First-principles data

At the DFT-r2SCAN level, Hg substituting for Al (site 2 of 2) in D022 VAl3 (space group I4/mmm) (1 in 27) shows an energy of substitution of 1.42 eV.
According to DFT-r2SCAN, a (100) slab of tetragonal Co4Ga3V (space group I4/mmm) (thickness t = 6.0 Å) (remark: doubtful) has a work function Φ of 4.78 eV.
At the r2SCAN+SOC level, Ag2AlTe3 (space group Cc) shows an electronic density of states near the Fermi level (within about 0.4 eV) of 0.458 states/eV per atom.
At the PBEsol+SOC level, the (100) surface of CdVO3 (space group Pnma) (7.1 Å film) shows a highest spin moment of any atom of 0.930 Bohr magnetons and a highest atom-resolved orbital moment mL in absolute value of 0.015 Bohr magnetons.